First-principles data

formula  symmetry  system  method  result
BaLa3  #123  -  rMGGAC  density of states within about 0.2 eV of the Fermi level 1.627 states/eV per atom; mean Fermi velocity 2.723 10⁵ m/s
CaCo2NSi2  #139  O_N defect, 1 in 5  r²SCAN  density of states within about 0.4 eV of the Fermi level 0.452 states/eV per atom